Computed values

transition-state theory on rev-vdW-DF2//r2SCAN+rVV10 run on α-cristobalite SiO2(101) with 4.9 NH2 per nm², etch step (*O)3Si(NH2) + HCl(g) → (*O)3SiCl + NH3(g) (HCl replacing NH2), 1.63 nm² cell (remark: r2SCAN+rVV10 missed its lab check on barriers; a higher saddle may lie on the way; a lower path may exist; the saddle covers only a later part of the step; the surface is metastable, as it has a lower form) finished: log10 of the rate of crossing the barrier in s⁻¹ (from the gas at 1 Torr, per free site, 25 °C) = -9.1, log10 of the rate of crossing the barrier in s⁻¹ (from the gas at 1 Torr, per free site, 250 °C) = -4.0, log10 of the rate of crossing the barrier in s⁻¹ (from the gas at 1 Torr, per free site, 600 °C) = -1.3
transition-state theory on RPBE//r2SCAN+rVV10 run on amorphous Si3N4 slab bearing 4.3 NH2 and 4.3 NH per square nanometer of surface, etch step (*N)3Si(NH2) + HF(g) → (*N)3SiF + NH3(g) (HF replacing NH2, with a neighbouring group of the surface as the proton's relay), initial d(Si-N) = 1.73, 1.73, 1.79, 1.79 Å at the reacting Si, 1.73 Å bond broken, cell area 1.16 nm² (remark: r2SCAN+rVV10 missed its lab check on barriers; a higher saddle may lie on the way; its edge-sharing tetrahedra may be unusually reactive; one patch of a glass that a learned potential made; one site of one small amorphous model; the surface is metastable, as it has a lower form) finished: log10 of the rate of crossing the barrier in s⁻¹ (from the gas at 1 Torr, per free site, 250 °C) = -6.0, log10 of the rate of crossing the barrier in s⁻¹ (from the gas at 1 Torr, per free site, 600 °C) = -3.0, log10 of the rate constant of crossing the barrier in s⁻¹ (from the adsorbed state, 25 °C) = -11.9, log10 of the rate constant of crossing the barrier in s⁻¹ (from the adsorbed state, 250 °C) = -1.8, log10 of the rate constant of crossing the barrier in s⁻¹ (from the adsorbed state, 600 °C) = 3.5
transition-state theory on HSE06-D3(BJ)//r2SCAN+rVV10 run on Ge(100)-(2×1) with H-Ge-Ge-H surface dimers, reaction Ge-H* + SiCl4 → Ge-Cl* + SiHCl3 (ligand's swap with surface hydrogen), surface cell area 1.28 nm² (remark: not checked against measurements) finished: log10 of the rate of crossing the barrier in s⁻¹ (from the gas at 1 Torr, per free site, 100 °C) = -12.1, log10 of the rate of crossing the barrier in s⁻¹ (from the gas at 1 Torr, per free site, 200 °C) = -9.2, log10 of the rate of crossing the barrier in s⁻¹ (from the gas at 1 Torr, per free site, 300 °C) = -7.3, log10 of the rate of crossing the barrier in s⁻¹ (from the gas at 1 Torr, per free site, 400 °C) = -5.9, log10 of the rate constant of crossing the barrier in s⁻¹ (from the adsorbed state, 100 °C) = -7.2, log10 of the rate constant of crossing the barrier in s⁻¹ (from the adsorbed state, 200 °C) = -3.1
transition-state theory on HSE06-D3(BJ)//r2SCAN+rVV10 run on Si(100)-(2×1) passivated with one Cl per dimer atom (two per dimer), etch step (*Si)SiCl3 + Br(g) → *Si• + SiBrCl3(g) (Br• breaking the last Si-Si back bond; once the site has reacted with 2 Cl2), surface unit cell of 1.18 nm² (remark: this method missed its lab check on barriers; a lower path may exist; includes the strain of a crowded layer; semilocal DFT tends to lower or remove radicals' barriers; without the halogen atom's spin-orbit coupling) finished: log10 of the rate of crossing the barrier in s⁻¹ (from the gas at 1 Torr, per free site, 25 °C) = -4.1, log10 of the rate of crossing the barrier in s⁻¹ (from the gas at 1 Torr, per free site, 250 °C) = -0.5, log10 of the rate of crossing the barrier in s⁻¹ (from the gas at 1 Torr, per free site, 600 °C) = 1.5
transition-state theory on rev-vdW-DF2//r2SCAN+rVV10 run on chlorinated α-Al2O3(0001), with 5.1 terminal Cl and 5.1 bridging OH per nm², reaction O-H* + WF6 → O-WF5* + HF (first ligand exchange), 1.37 nm² cell (remark: r2SCAN+rVV10 missed its lab check on barriers; a higher saddle may lie on the way; a lower path may exist; other bonds change too) finished: log10 of the rate of crossing the barrier in s⁻¹ (from the gas at 1 Torr, per free site, 100 °C) = -33.3, log10 of the rate of crossing the barrier in s⁻¹ (from the gas at 1 Torr, per free site, 200 °C) = -26.1, log10 of the rate of crossing the barrier in s⁻¹ (from the gas at 1 Torr, per free site, 300 °C) = -21.4, log10 of the rate of crossing the barrier in s⁻¹ (from the gas at 1 Torr, per free site, 400 °C) = -18.1